Computed values

Calculations on a surface Ni atom (bonded to 4 Si, and to Cl and Mo of the adsorbate; 0.3 Å above the adsorbate-free surface's top heavy atom) beside intact adsorbed MoOCl4 on bare NiSi (010) substrate (Pnma axes, b < a, c) (coverage = 0.89/nm2) with r2SCAN on r2SCAN+rVV10 geometries (remark: the thin slab distorts; the surface is metastable, as it has a lower form; at best metastable, as a reacted form is lower) yield a Q_Bader of Ni (ground state) of -0.35 e and a Bader atomic charge q(Ni) in the core-hole final state, hole charge counted of 0.00 e.